DFT results

Within DFT (LDA), KLiCdS2 (I-4m2) is found to have a lowest zone-center optical phonon frequency (negative if imaginary) of 75.52 1/cm. Na2SnF6 (P-31m) (in the Na2TiF6 lattice) was studied in DFT-r2SCAN, where its lowest zone-center optical phonon frequency (negative if imaginary) equals 63.37 1/cm, its one-third of the trace of the high-frequency dielectric tensor equals 1.988, its n_avg (long-wavelength limit, mean over directions) equals 1.410 and its birefringence n∥ − n⊥ relative to the optic axis equals -0.002. Ga2AlAsSb2 (P3m1) (ε = +2.25% along [0001], all other strain components zero) was studied in PET-OMat-S (machine-learned potential), where its lowest zone-center optical phonon frequency (negative if imaginary) equals 45.10 1/cm. Within DFT-r2SCAN, Y3InN (Pm-3m) ((001) in-plane biaxial strain of +2.25%, no out-of-plane cell relaxation) is found to have a lowest zone-center optical phonon frequency (negative if imaginary) of 102.2 1/cm, a 300 K lattice-scattering resistivity in the basal plane of 28.20 μΩ-cm, a 300 K lattice-scattering resistivity along c of 29.06 μΩ-cm, an electron-phonon coupling parameter of 0.224 and an electron mean free path at 300 K of 8.792 nm. Within DFT-PBEsol, Ge3C (R-3m) is found to have a lowest zone-center optical phonon frequency (negative if imaginary) of 52.49 1/cm. ReB2-type RuB2 was studied in DFT-HSE06, where its lowest zone-center optical phonon frequency (negative if imaginary) equals 182.6 1/cm. Within DFT-HSE06, MgTiZn (P4/nmm) (in the MgHfZn lattice) is found to have a lowest zone-center optical phonon frequency (negative if imaginary) of 91.70 1/cm. Sc2Ag2C (R-3m) was studied in DFT-PBEsol, where its lowest zone-center optical phonon frequency (negative if imaginary) equals 71.33 1/cm. MgAlGaSnAs4 (I-4) (at 2 GPa) was studied in DFT-PBEsol, where its lowest zone-center optical phonon frequency (negative if imaginary) equals 60.57 1/cm. GaAl4N2Sb3 (I-4m2) was studied in DFT-PBEsol, where its lowest zone-center optical phonon frequency (negative if imaginary) equals 29.90 1/cm. Nb3Ta2Mo (Amm2) was studied in DFT-PBEsol, where its lowest zone-center optical phonon frequency (negative if imaginary) equals 121.7 1/cm, its electron-phonon coupling parameter equals 0.834 and its electron mean free path at 300 K equals 3.848 nm. Within DFT-PBEsol, BaPt2Al2 (I4/mmm) is found to have a lowest zone-center optical phonon frequency (negative if imaginary) of 92.92 1/cm, a 300 K lattice-scattering resistivity in the basal plane of 13.12 μΩ-cm, a 300 K lattice-scattering resistivity along c of 28.93 μΩ-cm, an electron-phonon coupling parameter of 0.387 and an electron mean free path at 300 K of 8.275 nm. TaF4 (I4/mmm) (-1% (001) biaxial strain) was studied in r2SCAN+D3(BJ), where its lowest zone-center optical phonon frequency (negative if imaginary) equals 98.88 1/cm. Within DFT-HSE06, CsRbThGeS4 (P2/m) is found to have a lowest zone-center optical phonon frequency (negative if imaginary) of -108.2 1/cm. Within DFT (LDA), ordered In0.75Ga0.25Se0.5S0.5 (Cm) is found to have a lowest zone-center optical phonon frequency (negative if imaginary) of 45.94 1/cm. Within DFT-HSE06, CuScSn (P6_3mc) is found to have a lowest zone-center optical phonon frequency (negative if imaginary) of 98.31 1/cm. Within PET-OMat-S (machine-learned potential), ordered Mg0.5Cd0.5S0.75Te0.25 (R3m) is found to have a lowest zone-center optical phonon frequency (negative if imaginary) of 31.90 1/cm. Within DFT-PBEsol, YNi2Si2 (I4/mmm) (-2% (110) biaxial strain) is found to have a lowest zone-center optical phonon frequency (negative if imaginary) of 117.6 1/cm. Within DFT-r2SCAN, Pb3InO (Pm-3m) is found to have a lowest zone-center optical phonon frequency (negative if imaginary) of -60.03 1/cm. Within DFT-r2SCAN, Sc2Se (I4/mmm) (in the Sc2Te lattice) is found to have a lowest zone-center optical phonon frequency (negative if imaginary) of 92.73 1/cm. Ga2AlBN4 (P-42m) was studied in DFT-PBEsol, where its lowest zone-center optical phonon frequency (negative if imaginary) equals 199.7 1/cm, its one-third of the trace of the high-frequency dielectric tensor equals 5.543, its n_avg (long-wavelength limit, mean over directions) equals 2.354 and its birefringence n∥ − n⊥ relative to the optic axis equals 0.034. HfRu4Pt (F-43m) (in the HfCo4Pt lattice) was studied in DFT-r2SCAN, where its lowest zone-center optical phonon frequency (negative if imaginary) equals -108.8 1/cm. Within DFT-r2SCAN, CdAlSiN3 (P2_1) ((100) in-plane biaxial strain of +3%, no out-of-plane cell relaxation) is found to have a lowest zone-center optical phonon frequency (negative if imaginary) of 106.0 1/cm. Sr2CaIn3Bi6 (C2/m) (shear strain of +3% between the [001] and [010] directions) was studied in DFT-r2SCAN, where its lowest zone-center optical phonon frequency (negative if imaginary) equals 14.97 1/cm.